DFT results

Compound; Case; Functional; Remark; Result
O interstitial near the amorphous HfO2/amorphous Al2O3 interface; 0.9 Å into the amorphous HfO2 from interface 1, bonded to 1 Hf + 1 O at charge +2, bonded to 2 Al + 1 Hf at charge -2; DFT-r2SCAN; "one site in one model; the glass itself may hold the carrier; includes a wider rearrangement of the stack; not converged with the cell's size; its depth differs with its charge; the same calculation in HSE06 missed its lab check"; defect level (0/-2) above EV of a-HfO2 0.81 eV
V_O–2F complex near the interface of a-HfO2 on a-SiO2; a-HfO2 side of interface 1, d = 2.0 Å; TASK; "one site in one model; the glass itself may hold the carrier; involves a charge at which the stack's own anions bond to each other; the same calculation in HSE06 missed its lab check"; defect level (+2/0) above EV of a-HfO2 0.13 eV